DFT results

1. ordered Hf₀.₈Ti₀.₂C in I4/m: MACE-MPA-0 (machine-learned potential) B_0 269 GPa
2. CdGeK₂Se₄ in I-42m: PBEsol B_0 24 GPa
3. Au₂InPd in I-4m2: PBEsol B_0 155 GPa
4. BiO₈SbSc₂ in Cmmm: SevenNet-0 (machine-learned potential) B_0 150 GPa